Computed values

We ran DD-RSH-CAM on MgC2 in P42/mnm and found that its calculated difference between the lowest direct and fundamental band gaps (E_dir − E_g) in DD-RSH-CAM is 0.11 eV.
We ran DD-RSH-CAM with spin-orbit coupling on Cd3Ge2Se2Te3 in No. 160 and found that its calculated difference between the lowest direct and fundamental band gaps (E_dir − E_g) in DD-RSH-CAM is 0.17 eV.
We ran DD-RSH-CAM with spin-orbit coupling on Ga6Mg5O14 in No. 2 and found that its calculated difference between the lowest direct and fundamental band gaps (E_dir − E_g) in DD-RSH-CAM is 0.01 eV.
When PbS5Sn2 in No. 62 is calculated with DD-RSH-CAM with spin-orbit coupling, the calculated difference between the lowest direct and fundamental band gaps (E_dir − E_g) in DD-RSH-CAM is 0.31 eV.
When BBe2CuSe4 in No. 121 is calculated with DD-RSH-CAM with spin-orbit coupling, the calculated difference between the lowest direct and fundamental band gaps (E_dir − E_g) in DD-RSH-CAM is 0.00 eV.
When BeCu2Se4Si in No. 82 is calculated with DD-RSH-CAM with spin-orbit coupling, the calculated difference between the lowest direct and fundamental band gaps (E_dir − E_g) in DD-RSH-CAM is 0.04 eV.
We ran DD-RSH-CAM with spin-orbit coupling on AuBiO3 in No. 57 and found that its calculated difference between the lowest direct and fundamental band gaps (E_dir − E_g) in DD-RSH-CAM is 0.41 eV.
When AsBeGaTe in No. 156 is calculated with DD-RSH-CAM with spin-orbit coupling, the calculated difference between the lowest direct and fundamental band gaps (E_dir − E_g) in DD-RSH-CAM is 0.00 eV.
When As2BeSi in No. 26 is calculated with DD-RSH-CAM with spin-orbit coupling, the calculated difference between the lowest direct and fundamental band gaps (E_dir − E_g) in DD-RSH-CAM is 0.31 eV.
We ran DD-RSH-CAM with spin-orbit coupling on AgBiHg2Ti4O12 in Immm and found that its calculated difference between the lowest direct and fundamental band gaps (E_dir − E_g) in DD-RSH-CAM is 0.00 eV.
We ran DD-RSH-CAM on F8H4K6Mg3 in No. 119 and found that its calculated difference between the lowest direct and fundamental band gaps (E_dir − E_g) in DD-RSH-CAM is 0.00 eV.
We ran DD-RSH-CAM with spin-orbit coupling on Ga3AsS3 in R3m and found that its calculated difference between the lowest direct and fundamental band gaps (E_dir − E_g) in DD-RSH-CAM is 0.02 eV.
We ran DD-RSH-CAM with spin-orbit coupling on tetragonal LaO4V in No. 141 and found that its calculated difference between the lowest direct and fundamental band gaps (E_dir − E_g) in DD-RSH-CAM is 0.03 eV.
When O4Ra2Si in No. 62 is calculated with DD-RSH-CAM with spin-orbit coupling, the calculated difference between the lowest direct and fundamental band gaps (E_dir − E_g) in DD-RSH-CAM is 0.15 eV.
When B6P in No. 166 is calculated with DD-RSH-CAM, the calculated difference between the lowest direct and fundamental band gaps (E_dir − E_g) in DD-RSH-CAM is 0.28 eV.
We ran DD-RSH-CAM with spin-orbit coupling on HgIn2Se4 in P-42m and found that its calculated difference between the lowest direct and fundamental band gaps (E_dir − E_g) in DD-RSH-CAM is 0.00 eV.
When FSY in No. 187 is calculated with DD-RSH-CAM with spin-orbit coupling, the calculated difference between the lowest direct and fundamental band gaps (E_dir − E_g) in DD-RSH-CAM is 0.00 eV.
We ran DD-RSH-CAM with spin-orbit coupling on AlO2Tl in No. 155 and found that its calculated difference between the lowest direct and fundamental band gaps (E_dir − E_g) in DD-RSH-CAM is 0.36 eV.
We ran DD-RSH-CAM on AlN in P3m1 and found that its calculated difference between the lowest direct and fundamental band gaps (E_dir − E_g) in DD-RSH-CAM is 0.60 eV.
When GaAlF6 in R-3 is calculated with DD-RSH-CAM with spin-orbit coupling, the calculated difference between the lowest direct and fundamental band gaps (E_dir − E_g) in DD-RSH-CAM is 0.00 eV.
We ran DD-RSH-CAM with spin-orbit coupling on cristobalite-type AsBO4 and found that its calculated difference between the lowest direct and fundamental band gaps (E_dir − E_g) in DD-RSH-CAM is 0.38 eV.
We ran DD-RSH-CAM on wurtzite BeS in P63mc and found that its calculated difference between the lowest direct and fundamental band gaps (E_dir − E_g) in DD-RSH-CAM is 1.61 eV.
When Na3NbO4 in P2/c is calculated with DD-RSH-CAM with spin-orbit coupling, the calculated difference between the lowest direct and fundamental band gaps (E_dir − E_g) in DD-RSH-CAM is 0.07 eV.
We ran DD-RSH-CAM with spin-orbit coupling on ZnAl2GeN4 in Pmn21 and found that its calculated difference between the lowest direct and fundamental band gaps (E_dir − E_g) in DD-RSH-CAM is 0.00 eV.